Simulation summary

Task: estimate the DFT-PBEsol result for the solute Au on the (111) surface of Cu (space group Fm-3m) (unreconstructed, with the A step (close-packed, with a square microfacet), on the vicinal (557) surface with terraces 12.4 Å wide, one Au per 7.6 Å of step, with Au in place of a step-edge Cu atom) (remark: converged only to about 0.04 eV).
Answer: change in work function (Φ − Φ_clean) 0.10 eV